W (110), bare, MoCl5 adsorbed on a full inhibitor layer of (dimethylamino)dimethyl(3,3,3-trifluoropropyl)silane (bound by SiMe2(C2H4CF3)(NMe2) → SiC6H13NF3* + CH3*; 1.3 per nm²), surface cell area 1.48 nm² | r²SCAN+rVV10 (remark: the inhibitors move aside, over an unknown barrier) | d(Cl_ads–W_surf), shortest: 2.45 Å | d(Mo_ads–W_surf), shortest: 2.54 Å | h(Mo) of the precursor above the uppermost heavy atom of the unperturbed layer: -5.0 Å | adsorbate net charge from Bader analysis: -2.01 e